Simulation summary

polycrystalline C54 TiSi2 interconnect line with a 1 nm nonconducting liner, trench twice as deep as wide, 295 K, diffuse walls, no grain boundaries
functional: PBEsol + a Boltzmann-Landauer line model
remark: not checked against measurements; some of the line model's inputs missed their lab checks
per-length wire resistance in a 12 nm wide trench: 842 Ω/μm